DFT results

barium hexafluoroplumbate [R-3], CB electrons | r²SCAN+SOC | Seebeck coefficient at 600 K (doping 1e+18 per cm³) -559 μV/K | Seebeck coefficient at 600 K (doping 1e+19 per cm³) -362 μV/K | Seebeck coefficient at 600 K (doping 1e+20 per cm³) -177 μV/K | Seebeck coefficient at 600 K (doping 1e+21 per cm³) -51 μV/K